formula & space group & system & method & result \\
\hline
MgCdZn3Se5 & Imm2, #44 & (100) slab, 4.1 Å slab & r²SCAN & nearest-neighbor distance averaged over all atoms 2.410 Å; film thickness measured between the outermost atomic centers 2.578 Å; separation of the closest pair of atoms 2.360 Å \\
BaSnS2 & P2_1/c, #14 & (010) slab, 11.9 Å slab & LDA & nearest-neighbor distance averaged over all atoms 2.661 Å; film thickness measured between the outermost atomic centers 9.041 Å; separation of the closest pair of atoms 2.495 Å \\
PdIr & R-3m, #166 & (10-11) slab, 7.1 Å slab & GGA-PBEsol & nearest-neighbor distance averaged over all atoms 2.631 Å; film thickness measured between the outermost atomic centers 6.355 Å; separation of the closest pair of atoms 2.584 Å \\
HfPd2 & I4/mmm, #139 & (110) slab, 4.8 Å slab & GGA-PBE & nearest-neighbor distance averaged over all atoms 2.659 Å; film thickness measured between the outermost atomic centers 2.304 Å; separation of the closest pair of atoms 2.659 Å \\
W6C5 & C2/m, #12 & (010) slab, 9.1 Å slab & GGA-PBEsol & nearest-neighbor distance averaged over all atoms 2.106 Å; film thickness measured between the outermost atomic centers 7.684 Å; separation of the closest pair of atoms 2.023 Å \\
TiV4Si3 & I4/mcm, #140 & (101) slab, 6.3 Å slab & GGA-PBE & nearest-neighbor distance averaged over all atoms 2.468 Å; film thickness measured between the outermost atomic centers 5.059 Å; separation of the closest pair of atoms 2.428 Å \\
Co2InSb & C2/m, #12 & (100) slab, 18.1 Å slab & GGA-PBEsol & nearest-neighbor distance averaged over all atoms 2.510 Å; film thickness measured between the outermost atomic centers 16.52 Å; separation of the closest pair of atoms 2.450 Å \\
Cu4TiS4 & I-42m, #121 & (001) slab, 21.4 Å slab & GGA-PBE & nearest-neighbor distance averaged over all atoms 2.314 Å; film thickness measured between the outermost atomic centers 18.83 Å; separation of the closest pair of atoms 2.251 Å \\
CoNiB2 & Amm2, #38 & (010) slab, 4.3 Å slab & GGA-PBEsol & nearest-neighbor distance averaged over all atoms 1.919 Å; film thickness measured between the outermost atomic centers 2.797 Å; separation of the closest pair of atoms 1.775 Å \\
SrSbSe3 & R-3 & sheet, 1 layer & PBE+D3(BJ) & nearest-neighbor distance averaged over all atoms 2.642 Å; thickness excluding van der Waals radii 3.873 Å; unit-cell parameter a 7.173 Å \\
Ag3Cd & Pnnm, #58 & (100) slab, 5.0 Å slab & GGA-PBEsol & nearest-neighbor distance averaged over all atoms 2.840 Å; film thickness measured between the outermost atomic centers 3.796 Å; separation of the closest pair of atoms 2.837 Å \\
NbMo2S3Se3 & Cm, #8 & two-dimensional crystal, 1L & PBE+D3(BJ) & nearest-neighbor distance averaged over all atoms 2.451 Å; thickness excluding van der Waals radii 3.495 Å; unit-cell parameter a 3.285 Å; unit cell dimension b 17.00 Å \\
CaAl2Si2 & P-3m1, #164 & (11-20) slab, 6.2 Å slab & GGA-PBE & nearest-neighbor distance averaged over all atoms 2.592 Å; film thickness measured between the outermost atomic centers 4.546 Å; separation of the closest pair of atoms 2.465 Å \\
In & - & (001) film, about 13 Å thick, with Sn for the outermost In & GGA-PBEsol & nearest-neighbor distance averaged over all atoms 2.962 Å; thickness excluding van der Waals radii 9.491 Å; nearest-neighbour distance from a substitution site to the rest of the slab 2.903 Å \\
AlSb & Cmcm, #63 & (100) slab, 8.2 Å slab & GGA-PBEsol & nearest-neighbor distance averaged over all atoms 2.745 Å; film thickness measured between the outermost atomic centers 5.801 Å; separation of the closest pair of atoms 2.719 Å \\
AgInSe2 & P4/nmm, #129 & (100) slab, 3.9 Å slab & GGA-PBEsol & nearest-neighbor distance averaged over all atoms 2.541 Å; film thickness measured between the outermost atomic centers 3.106 Å; separation of the closest pair of atoms 2.502 Å \\